Calculated properties

crystal, system, theory, remark, log10 of the forward rate constant from the adsorbed state (s⁻¹) at 250 °C
"methylated amorphous SiO2 (a model of SiOCH), with 2.8 Si-CH3 and 1.4 OH per nm², carrying the product of O-H* + Mo(NtBu)2(NMe2)2 → O-Mo(NtBu)2(NMe2)* + HNMe2", "reaction Mo(NtBu)2(NMe2)* + H2 → MoH(NtBu)(NHtBu)(NMe2)*, 1.45 nm² cell, gas at 10 Pa", transition-state theory on ωB97M-V//r2SCAN+rVV10, not checked against measurements; one patch of a glass that a learned potential made; the reference surface relaxed to a lower form; the slab may have a lower form; with estimated vibrations, -5.5
amorphous HfO2 with 6.7 OH per nm², "reaction O-H* + HfCl4 → O-HfCl3* + HCl at a full inhibitor layer of trimethoxy(propyl)silane (bound by Si(nPr)(OMe)3 + H* → SiC5H13O2* + CH4O; 2.5 per nm²), 1.19 nm² cell, gas at 10 Pa", transition-state theory on HSE06-D3(BJ)//r2SCAN+rVV10, "not checked against measurements; from a constrained structure, not a true saddle; one patch of a glass that a learned potential made; the true top may be higher; with estimated vibrations", -2.2